Calculations on half-Heusler VFeSb with DFT (r2SCAN) yield a Hill shear modulus of 69.01 GPa, a modulus of elasticity (Hill average) of 183.1 GPa, a C11 of 314.4 GPa, a C12 of 106.4 GPa and a C44 of 52.14 GPa.

With DFT (r2SCAN), we obtain for Ca₂Ge (Fm3̄m) a Hill shear modulus of 26.97 GPa, a modulus of elasticity (Hill average) of 65.47 GPa, a C11 of 87.48 GPa, a C12 of 13.45 GPa and a C44 of 21.78 GPa.